| Formula | Space group | Functional | Result |
|---|---|---|---|
| tetragonal RuHfSn2O6 | P4/mmm, #123 | PBEsol | density of states within about 0.2 eV of the Fermi level 0.386 states/eV per atom; spin polarisation near the Fermi level 6.87 %; largest spin moment on one atom 0.709 μB |
| rhombohedral Al4C2Ge | R3m, #160 | LDA | density of states within about 0.2 eV of the Fermi level 0.250 states/eV per atom |